HfNi2Si2 (space group I4/mmm); r2SCAN; volume 13 Å3/atom
orthorhombic SrIn₂Te₂Se₂ (space group Cccm); a fit to the RPA's screening (on r2SCAN's bands); reciprocal screening length 1.15 Å⁻¹